DFT results

| crystal | case | method | remark | result |
|---|---|---|---|---|
| dried a-SiO₂ slab with a free OH coverage of 1.4 nm⁻² and strained Si exposed at the surface | C atom (in C5H13AlO; bonded to 3 H and C; one of 2 alike) of reacted AlMe2(OiPr) (inserted into a surface Si-O bond), areal coverage of 0.69 per square nanometer | r2SCAN on r2SCAN+rVV10 geometries | one small patch, and a learned potential made the glass; the surface is metastable, as it has a lower form; other products may be lower | Bader charge of C (ground state) 0.00 e; Bader charge of C (with the core hole, counting its charge) -1.13 e; adsorbate's gain of Bader electrons with the core hole (which overstates the charge transfer) 0.08 |
| hydroxylated m-HfO₂(1̄11) with terminal and bridging OH coverages of 2.3 and 2.3 nm⁻² | C atom (bonded to O and W, and to O of the surface) of intact adsorbed W(CO)6, areal coverage of 0.76 per square nanometer | r2SCAN on r2SCAN+rVV10 geometries | a bond of the surface opens | Bader charge of C (ground state) 1.20 e |
| clean (100) surface of silicon with p(2×2) ordering of buckled dimers | C atom (bonded to 2 H, C and S) of intact adsorbed BuSH, areal coverage of 0.85 per square nanometer | r2SCAN on r2SCAN+rVV10 geometries | less sure, as electrons probably drifted into a level that the hole pulls down | Bader charge of C (with the core hole, counting its charge) -1.09 e; adsorbate's gain of Bader electrons with the core hole (which overstates the charge transfer) 0.32 |
| bare non-crystalline InGaZnO₄ | C atom (in C2H5; bonded to 3 H and C) of reacted ZnEt2 (split into C2H5Zn (on O) and C2H5 (on In)), areal coverage of 0.86 per square nanometer | r2SCAN on r2SCAN+rVV10 geometries | one small patch, and a learned potential made the glass; other products may be lower | Bader charge of C (ground state) -0.02 e; Bader charge of C (with the core hole, counting its charge) -1.09 e; adsorbate's gain of Bader electrons with the core hole (which overstates the charge transfer) 0.21 |
| pristine Cu(111) | C atom (in CH3Cl2Si; bonded to 3 H and Si) of reacted SiMeCl3 (split into CH3Cl2Si (on Cu) and Cl (on Cu)), areal coverage of 1.14 per square nanometer | r2SCAN on r2SCAN+rVV10 geometries | other products may be lower | Bader charge of C (ground state) -0.78 e; Bader charge of C (with the core hole, counting its charge) -1.42 e; adsorbate's gain of Bader electrons with the core hole (which overstates the charge transfer) 0.61 |
| bare NiSi(010), in the setting Pnma, whose b is the shortest axis | C atom (bonded to O and W, and to Ni of the surface; one of 2 alike) of intact adsorbed W(CO)6, coverage 0.89 per nm² | r2SCAN on r2SCAN+rVV10 geometries | the thin slab distorts; the surface is metastable, as it has a lower form; a bond of the surface opens | Bader charge of C (ground state) 0.78 e; Bader charge of C (with the core hole, counting its charge) 0.10 e; adsorbate's gain of Bader electrons with the core hole (which overstates the charge transfer) 0.99; range of the initial-state C 1s shifts over the like atoms (highest less lowest) 0.14 eV |
| pristine W(110) | C atom (in C6H15O3Si; bonded to 3 H and C; one of 3 alike) of reacted Si(OEt)4 (split into C6H15O3Si (on W) and C2H5O (on W)), areal coverage of 0.88 per square nanometer | r2SCAN on r2SCAN+rVV10 geometries | other products may be lower | Bader charge of C (ground state) -0.02 e; Bader charge of C (with the core hole, counting its charge) -1.12 e; adsorbate's gain of Bader electrons with the core hole (which overstates the charge transfer) 0.48; range of the initial-state C 1s shifts over the like atoms (highest less lowest) 0.31 eV |
| pristine Ir(111) | C atom (bonded to H and 2 C, and to Ir of the surface) of intact adsorbed acetylacetone (enol), areal coverage of 0.98 per square nanometer | r2SCAN on r2SCAN+rVV10 geometries | - | Bader charge of C (ground state) -0.07 e; Bader charge of C (with the core hole, counting its charge) -1.14 e; adsorbate's gain of Bader electrons with the core hole (which overstates the charge transfer) 0.85 |
| gaseous bis(dimethylamino)silane (SiH2(NMe2)2) | C atom (bonded to 3 H and N; one of 4 alike), isolated molecule | r2SCAN on r2SCAN+rVV10 geometries | - | Bader charge of C (ground state) 0.42 e; Bader charge of C (with the core hole, counting its charge) -0.76 e |
| Mo(110)-(2×1)-O (θ = 1/2, 3-fold hollow sites) | C atom (in C4H10Ga; bonded to 2 H, C and Ga; one of 2 alike) of reacted GaEt3 (split into C4H10Ga (on O) and C2H5 (on Mo)), areal coverage of 0.89 per square nanometer | r2SCAN on r2SCAN+rVV10 geometries | other products may be lower | Bader charge of C (ground state) -0.39 e; Bader charge of C (with the core hole, counting its charge) -1.15 e; adsorbate's gain of Bader electrons with the core hole (which overstates the charge transfer) 0.38 |
| pristine (0001) facet of α-phase Al₂O₃ | C atom (bonded to 2 F and C, and to Al of the surface) of intact adsorbed hexafluorobutadiene, areal coverage of 0.73 per square nanometer | r2SCAN on r2SCAN+rVV10 geometries | - | Bader charge of C (ground state) 0.78 e; Bader charge of C (with the core hole, counting its charge) 0.13 e; adsorbate's gain of Bader electrons with the core hole (which overstates the charge transfer) 0.20 |
| gaseous 1-methylcyclopentadiene (MeCpH) | C atom (bonded to 2 H and 2 C), isolated molecule | r2SCAN on r2SCAN+rVV10 geometries | - | Bader charge of C (ground state) -0.03 e; Bader charge of C (with the core hole, counting its charge) -1.12 e |
| pristine InP(110) | C atom (bonded to 3 H and C) of intact adsorbed EtOH, areal coverage of 0.68 per square nanometer | r2SCAN on r2SCAN+rVV10 geometries | - | Bader charge of C (ground state) 0.03 e; Bader charge of C (with the core hole, counting its charge) -1.12 e; adsorbate's gain of Bader electrons with the core hole (which overstates the charge transfer) 0.11 |
| gaseous tris(dimethylamido)(isopropyl)tin (Sn(iPr)(NMe2)3) | C atom (bonded to H, 2 C and Sn), isolated molecule | r2SCAN on r2SCAN+rVV10 geometries | - | Bader charge of C (ground state) -0.27 e; Bader charge of C (with the core hole, counting its charge) -1.13 e |
| pristine Ru(0001) | C atom (in C2H5; bonded to 2 H and C, and to 2 Ru of the surface) of reacted EtI (split into C2H5 (on Ru) and I (on Ru)), areal coverage of 0.99 per square nanometer | r2SCAN on r2SCAN+rVV10 geometries | other products may be lower | Bader charge of C (ground state) -0.24 e; Bader charge of C (with the core hole, counting its charge) -1.06 e; adsorbate's gain of Bader electrons with the core hole (which overstates the charge transfer) 0.74 |
| pristine AlN(101̄0) | C atom (bonded to 3 H and Al, and to Al of the surface) of intact adsorbed AlMe2Cl, areal coverage of 1.08 per square nanometer | r2SCAN on r2SCAN+rVV10 geometries | at best metastable, as a reacted form is lower | Bader charge of C (ground state) -0.87 e; Bader charge of C (with the core hole, counting its charge) -1.46 e; adsorbate's gain of Bader electrons with the core hole (which overstates the charge transfer) 0.17 |